Task: estimate the HSE06 result for Al on Ga's site next to a vacancy of O in β-Ga2O3 in C2/m (on the O site with 3 Ga neighbours at a mean 1.91 Å and the Ga site with 6 O neighbours at a mean 2.00 Å, net spin 0 μB at charge +2 and 1 μB at charge +1, in a metastable form at charge +2) (remark: one charge is never the lowest (negative U); the pair isn't bound at some charges; the host also self-traps holes; such energies were too low in their lab check).
Answer: vertical emission energy if radiative (hole capture at charge +1) 1.32 eV

Task: estimate the harmonic transition-state theory on r2SCAN+rVV10//rev-vdW-DF2 result for the reaction chd* → cyclo[CH2CHCHCHCHCH]* + H* on Mo(110) precovered with 1.1 PhMe per nm² (1.75 nm² cell, chd: 1,3-cyclohexadiene) (remark: the same calculation in rev-vdW-DF2 missed its lab check on clean surfaces' barriers; any barrier to entering the layer is left out; may be too fast, as any rise to the separated fragments isn't counted).
Answer: log10 of the reaction probability per collision from the gas (300 °C, if the layer doesn't block it) 0.0

Q: What does transition-state theory on RPBE//r2SCAN+rVV10 give for the etch step (*Ge)(*GeH)2Ge• + COF2(g) → (*Ge)(*GeH)2GeF + COF(g) (the dangling bond taking F from COF2) on slab of Ge(110) whose top-layer atoms are each capped with one H (1.36 nm² supercell) (remark: r2SCAN+rVV10 missed its lab check on barriers; semilocal DFT tends to lower or remove radicals' barriers)?
A: The log10 of the rate of crossing the barrier in s⁻¹ (from the gas at 1 Torr, per free site, 25 °C) is -19.1, the log10 of the rate of crossing the barrier in s⁻¹ (from the gas at 1 Torr, per free site, 250 °C) is -9.6 and the log10 of the rate of crossing the barrier in s⁻¹ (from the gas at 1 Torr, per free site, 600 °C) is -4.3.

Q: What does r2SCAN+rVV10 give for the W(i) defect in cubic ordered Mg0.75Cd0.25Te in P-43m (ordered phase of the alloy) (remark: the spin is unsure; a lower state may be missing)?
A: The unpaired electrons (charge +3) is 3, the unpaired electrons (charge 0) is 4, the local moment on the W atom (charge +3, in its PAW sphere) is 2.55 μB and the local moment on the W atom (charge 0, in its PAW sphere) is 3.03 μB.

Q: What does HSE06 on r2SCAN geometries give for Mn-doped Si3Ge (P-4m2, 2.08% of Si sites substituted, 7.5×10²⁰ cm⁻³) (ordered alloy, periodic neutral dopants, site beside 2 Si and 2 Ge, undoped r2SCAN lattice, site symmetry mm2, no SOC) (remark: not checked against measurements; another form is close in energy, and other methods may prefer it; its carriers are neither clearly free nor bound; the valence band edge is ill-defined)?
A: The calculated mean energy of the second-lowest majority-spin impurity band in the gap (above the valence band edge) is 0.52 eV, the calculated bottom of the second-lowest majority-spin impurity band in the gap (above the valence band edge) is 0.32 eV, the calculated top of the second-lowest majority-spin impurity band in the gap (above the valence band edge) is 0.76 eV, the filling of the second-lowest majority-spin impurity band in the gap is 3 %, the share on Mn of the second-lowest majority-spin impurity band in the gap is 17 % and the share on Mn's neighbors of the second-lowest majority-spin impurity band in the gap is 31 %.

Task: estimate the r²SCAN result for the P(Si)-N(O) complex in hafnon (hafnium(IV) silicate) (charge +1, Cs symmetry, atom: the defect's N, with 1 P, 2 Hf and 4 O as neighbours).
Answer: single-atom (Einstein) wavenumber (stiffest axis, with all other atoms held) 922 cm-1, single-atom (Einstein) wavenumber (middle axis, with all other atoms held) 476 cm-1 and single-atom (Einstein) wavenumber (softest axis, with all other atoms held) 373 cm-1

Task: estimate the HSE06 result for Nb on Al's site in Ga7AlAs8 in F-43m (an ordered alloy).
Answer: zero phonon line (electron capture at charge +1) 1.17 eV, relaxation energy (electron capture at charge +1) 0.11 eV, mean phonon energy (electron capture at charge +1) 28 meV, lower bound on the Huang Rhys factor (electron capture at charge +1) 3.9, classical barrier to nonradiative capture (electron capture at charge +1) 2.61 eV and emission peak if radiative (electron capture at charge +1) 1.06 eV

Task: estimate the LAK on r2SCAN geometries result for an O atom (bonded to 1 In and 3 Zn at 1.96 to 2.08 Å) in amorphous mixed oxide of indium, gallium and zinc in the atomic proportions 1:2:1 (non-defective cell, melt-quench realization 5) (remark: such values missed their lab check; a learned potential made the glass).
Answer: quadrupole coupling C_Q of ¹⁷O -2.25 MHz

Q: What does rev-vdW-DF2 give for an ordered monolayer of the phosphonic acid C7H9O3P (R-PO(OH)2 → RPO3H* + ½ H2, R = benzyl) on pristine (111) facet of Au (2-molecule cell, 3.92 molecules/nm²) (remark: this kind of calculation missed its lab check; without the herringbone reconstruction)?
A: The monolayer thickness (from the uncoated surface's top atom to the molecules', not counting H) is 7.7 Å.

Q: What does PBE0-D3(BJ)//ωB97X-D3(BJ) give for the reactant complex (RC) of the protolysis WBr5(g) + H2O2(g) → W(OOH)Br4(g) + HBr(g) (S = 1/2) (remark: not checked against measurements; strong spin-orbit coupling is left out)?
A: The enthalpy at 298 K relative to the separated reactants is -54.6 kJ/mol.

Task: estimate the transition-state theory on HSE06-D3(BJ)//r2SCAN+rVV10 result for the reaction O-La(iPrCp)2* + O3 → O-La(iPrCp)(iPrCpO3)* (oxidant's insertion; following O-H* + La(iPrCp)3 → O-La(iPrCp)2* + iPrCpH; the grafted La is bonded to two O and two OH of the surface) on OH-terminated α-cristobalite SiO2(101), 4.9 single SiOH/nm² (surface cell area 1.63 nm²) (remark: not checked against measurements; a barrierless path may exist; a higher saddle may lie on the way; an electron probably moves on adsorption; its electronic state is in doubt; one determinant describes ozone poorly; the reference surface relaxed to a lower form; the surface has already gained unpaired spins).
Answer: log10 of the rate constant of crossing the barrier in s⁻¹ (from the adsorbed state, 100 °C) -1.7, log10 of the rate constant of crossing the barrier in s⁻¹ (from the adsorbed state, 200 °C) 1.2, log10 of the rate constant of crossing the barrier in s⁻¹ (from the adsorbed state, 300 °C) 3.0 and log10 of the rate constant of crossing the barrier in s⁻¹ (from the adsorbed state, 400 °C) 4.4

Task: estimate the G0W0@ωB97X-D3(BJ)//ωB97X-D3(BJ) result for gaseous IF6 (name: iodine hexafluoride) (remark: not checked against measurements).
Answer: binding energy of occupied level 7 (counted from the highest, with levels of like energy grouped) 20.1 eV, binding energy of occupied level 8 (counted from the highest, with levels of like energy grouped) 20.5 eV, binding energy of occupied level 9 (counted from the highest, with levels of like energy grouped) 26.0 eV, binding energy of occupied level 10 (counted from the highest, with levels of like energy grouped) 37.4 eV, binding energy of occupied level 11 (counted from the highest, with levels of like energy grouped) 38.3 eV and binding energy of occupied level 12 (counted from the highest, with levels of like energy grouped) 39.6 eV